Computed values

When a surface Cu atom (bonded to 9 Cu, and to Ir of the adsorbate; 0.1 Å above the adsorbate-free surface's top heavy atom; one of 4 alike) beside intact adsorbed (1,3-cyclohexadiene)(methylcyclopentadienyl)iridium on pristine Cu(111) (θ = 0.67 nm⁻²) is calculated with RPBE ΔSCF on r2SCAN+rVV10 geometries (remark: its lab check passed, but had no case like this; partly dissociated, with a bond stretched by over 18%), the Cu 2p3/2 BE (vs. EF, one-point calibration to experiment) is 932.45 eV and the Cu 2p3/2 binding energy shift relative to the substrate peak is -0.36 eV.
When a surface Cu atom (bonded to H and O; 0.9 Å below the adsorbate-free surface's top heavy atom) beside reacted SiH2(NEt2)2 (split into C8H21N2Si (on Cu and O) and H (on Cu)) on clean Cu2O(111) (θ = 0.81 nm⁻²) is calculated with PBEsol ΔSCF on r2SCAN+rVV10 geometries (remark: its lab check passed, but had no case like this; another termination may be more stable; the surface is metastable, as it has a lower form; includes a rearrangement of the slab; its calibration, in a metal, may not carry over; other products may be lower; less sure for a transition metal in a compound), the EB(Cu 2p3/2) (adsorbate-free surface E_vac = 0, calibrated to one experimental line) is 937.86 eV.